Calculated properties

Task: estimate the rVV10 result for CaGeMoO6 in P312 (on the lattice of SrGeMoO6).
Answer: theoretical E_g 1.76 eV

Q: What does PET-OMAD-S (machine-learned potential) give for Mg2CdSbCl3 in P4/mmm, no. 123?
A: The elastic stiffness constant C44 is 23.23 GPa.

Task: estimate the PBE result for ScYAl2O6 in P-3m1, no. 164 (pressure: 5 GPa).
Answer: electron effective mass 0.43 m_e

Q: What does PBEsol give for HfZr2N3 in I4/mmm, no. 139 (biaxially strained by +2% in the (100) plane)?
A: The lattice parameter c is 13.88 Å, the volumetric mass density is 9.324 g/cc, the ⟨d_NN⟩ is 2.267 Å, the minimum first-shell coordination distance d_min of N is 2.258 Å, the distance from nitrogen to the furthest atom in its first coordination sphere is 2.351 Å and the strain along the (100) plane normal is -1.308 %.

Q: What does PBEsol give for GeSi2O6 in C222, no. 21 (+1.5% [010] uniaxial strain)?
A: The strain energy E_s is 0.727 meV per atom and the uniaxial stress (+ tensile, − compressive) is 1.284 GPa.

Q: What does LDA give for Ca3BaO in Pm-3m?
A: The N(E) within ~0.2 eV of E_F is 0.698 states/eV per atom.

Task: estimate the r2SCAN result for ordered Mg0.5Zn0.5Cu3 in P4/mmm, no. 123 (biaxially strained by +0.8% in the (110) plane).
Answer: N(E) within ~0.2 eV of E_F 0.285 states/eV per atom, strain energy E_s 0.925 meV per atom and average in-plane stress (tensile positive) 1.749 GPa

Task: estimate the PBE result for a sheet of ZrSeTe.
Answer: length of lattice vector a 3.880 Å, ⟨d_NN⟩ 2.767 Å, vertical height h between the lowest and highest atoms 3.368 Å, minimum first-shell coordination distance d_min of Zr 2.686 Å and distance from zirconium to the furthest atom in its first coordination sphere 2.928 Å

Q: What does MACE-MPA-0 (machine-learned potential) give for Mn2Hg2S3Se in R3m (remark: not the ground state)?
A: The isotropic shear modulus μ (Hill approximation) is 11.58 GPa, the Hill Young's modulus E_H is 31.90 GPa, the elastic stiffness constant C11 is 63.55 GPa, the elastic stiffness constant C12 is 36.86 GPa, the elastic stiffness constant C13 is 28.80 GPa and the elastic stiffness constant C33 is 72.39 GPa.

Task: estimate the r2SCAN result for Ga6P2As3Sb in Cm (+4.5% shear strain between [100] and [010]).
Answer: ⟨d_NN⟩ 2.415 Å, minimum first-shell coordination distance d_min of P 2.357 Å and distance from phosphorus to the furthest atom in its first coordination sphere 2.446 Å

Task: estimate the PBE result for a sheet of NbSe2 (-1.2% biaxial strain in its plane).
Answer: electron work function 5.52 eV

Task: estimate the PBE result for Cr3Fe3Sn2 in P-6m2, no. 187 (-2% [0001] uniaxial strain).
Answer: N(E) within ~0.2 eV of E_F 0.721 states/eV per atom, spin polarization near the Fermi level 22.65 %, maximum local spin moment 2.183 μB, strain energy E_s 4.606 meV per atom and uniaxial stress (+ tensile, − compressive) -4.993 GPa

Q: What does PBEsol give for Ba3Mn2Se8 in R-3m, no. 166?
A: The volumetric mass density is 5.384 g/cc, the ⟨d_NN⟩ is 2.448 Å, the length of lattice vector a is 6.714 Å, the lattice parameter c is 27.34 Å and the average Se-site bond length (first coordination sphere) is 2.215 Å.

Task: estimate the r2SCAN result for NbMoN2 in Imm2, no. 44 (+3% biaxial (001) strain at constant perpendicular cell length).
Answer: N(E) within ~0.2 eV of E_F 0.382 states/eV per atom and average in-plane stress (tensile positive) 22.82 GPa

Q: What does rev-vdW-DF2 give for TaSnPtS6 in P3m1, no. 156?
A: The cell volume per atom is 20.4 Å³/atom.

Q: What does r2SCAN+D3(BJ) give for a two-dimensional crystal of ordered GaSe0.25S0.75 (-0.8% in-plane uniaxial strain perpendicular to the shortest lattice vector) (remark: doubtful)?
A: The electron affinity χ is 3.60 eV.

Q: What does r2SCAN give for CsLiNb2O6 in P4/mmm, no. 123?
A: The cell volume per atom is 13.1 Å³/atom.

Task: estimate the r2SCAN result for TiO2 in P6222, no. 180.
Answer: theoretical E_g (direct) 3.960 eV
Experiment gives TiO2 (anatase, I41/amd) a smallest direct gap of 3.5 eV.

Q: What does PBEsol give for Ga2AlAs3 in I-4m2, no. 119?
A: The theoretical E_g (direct) is 0.604 eV.

Q: What does rVV10 give for AlBNP in P-6m2, no. 187?
A: The cell volume per atom is 16.2 Å³/atom.

Q: What does MS2 give for Ge11Sn in Cm (remark: doubtful)?
A: The N(E) within ~0.4 eV of E_F is 0.049 states/eV per atom.

Task: estimate the PBE result for TiReS3Te in P3m1, no. 156.
Answer: N(E) within ~0.2 eV of E_F 0.798 states/eV per atom

Q: What does PBE give for Eu3GaO in Pm-3m, no. 221 (+1.5% [111] uniaxial strain) (remark: doubtful)?
A: The N(E) within ~0.2 eV of E_F is 2.000 states/eV per atom and the spin polarization near the Fermi level is 55.66 %.

Task: estimate the PBE result for BaSrZr2O6 in Amm2, no. 38.
Answer: electron effective mass 0.53 m_e

Task: estimate the PBE result for a sheet of MgO.
Answer: electron affinity χ 2.00 eV

Q: What does PBE give for ordered Sn0.25Si0.25Ge0.5 in Pm, no. 6 (strained +3% in shear between [001] and [010])?
A: The strain energy E_s is 2.553 meV per atom and the shear stress component is 1.070 GPa.

Q: What does r2SCAN+D3(BJ) give for Sn4S3Se4Te in P3m1, no. 156?
A: The length of lattice vector a is 3.791 Å, the lattice parameter c is 24.80 Å, the volumetric mass density is 5.458 g/cc, the ⟨d_NN⟩ is 2.673 Å, the minimum first-shell coordination distance d_min of S is 2.610 Å and the distance from sulfur to the furthest atom in its first coordination sphere is 2.613 Å.

Q: What does PW91 give for Ta2F in C2/m, no. 12?
A: The enthalpy of formation is -0.86 eV/atom.

Task: estimate the LDA result for niccolite (NiAs) (pressure: 15 GPa).
Answer: N(E) within ~0.2 eV of E_F 0.450 states/eV per atom and average electron speed at the Fermi level 6.162 10⁵ m/s

Q: What does PBEsol give for ordered Hf0.25Ti0.75Si in Pmmm, no. 47 (biaxially strained by -1% in the (010) plane) (remark: doubtful)?
A: The strain energy E_s is 2.566 meV per atom.

Task: estimate the PET-OMat-S (machine-learned potential) result for TaRuRhAl in P4mm, no. 99.
Answer: isotropic shear modulus μ (Hill approximation) 71.56 GPa, Hill Young's modulus E_H 192.8 GPa, elastic stiffness constant C11 285.0 GPa, elastic stiffness constant C12 148.8 GPa, elastic stiffness constant C13 189.1 GPa and elastic stiffness constant C33 266.2 GPa

Q: What does PET-OMat-S+D3(BJ) (machine-learned potential) give for In3GaSe4 in P3m1 (+2.4% uniaxial strain along [1-100], other dimensions held)?
A: The strain energy E_s is 3.152 meV per atom and the uniaxial stress (+ tensile, − compressive) is 1.469 GPa.